MS-PBEl predicts that MgSc3Pt2 (space group P4/mmm) has an average DOS within approximately ±0.2 eV of the Fermi level of 0.587 states/eV per atom.
DFT-r2SCAN gives RhCuPt3 (space group I4mm, #107) an average DOS within approximately ±0.2 eV of the Fermi level of 0.679 states/eV per atom.
TM predicts that HfIr3 (space group Pm-3m) has an average DOS within approximately ±0.2 eV of the Fermi level of 0.676 states/eV per atom and a mean Fermi speed of 4.956 10⁵ m/s.
DFT-PBEsol predicts that Ti8Ir (space group I4/mmm, #139) (P = 8 GPa) has an average DOS within approximately ±0.2 eV of the Fermi level of 1.598 states/eV per atom.
DFT-PBEsol gives Ni3Au2AgPb2 (space group Amm2, #38) (remark: doubtful: the average over energy may be far from the value at the Fermi level itself, and can even change the other way) an average DOS within approximately ±0.2 eV of the Fermi level of 0.644 states/eV per atom.
DFT-r2SCAN predicts that LuZnGe (space group P6_3/mmc, #194) (remark: doubtful: it relaxed to a cell whose proportions differ from the given one's by over 8%) has an average DOS within approximately ±0.2 eV of the Fermi level of 0.410 states/eV per atom.
WC predicts that PtAuIn3 (space group P2/m) has an average DOS within approximately ±0.2 eV of the Fermi level of 0.314 states/eV per atom.
DFT (LDA) gives MnNi6 (space group C2/m, #12) an average DOS within approximately ±0.2 eV of the Fermi level of 1.719 states/eV per atom, a spin polarization near the Fermi level of -17.13 % and a maximum atom-resolved spin moment of 2.053 μB.
LDA (VWN) predicts that Ru5Ge2Si3 (space group P2/m, #10) has an average DOS within approximately ±0.2 eV of the Fermi level of 0.173 states/eV per atom.
rSCAN gives CuAl2-type Ta2Ni (space group I4/mcm) an average DOS within approximately ±0.2 eV of the Fermi level of 0.897 states/eV per atom.
DFT (LDA) gives TiCoAl (space group P-62m, #189) an average DOS within approximately ±0.2 eV of the Fermi level of 0.556 states/eV per atom, a spin polarization near the Fermi level of 9.71 % and a maximum atom-resolved spin moment of 0.206 μB.
MS-PBEl gives PbSnZnSe3 (space group I4mm, #107) an average DOS within approximately ±0.2 eV of the Fermi level of 0.088 states/eV per atom.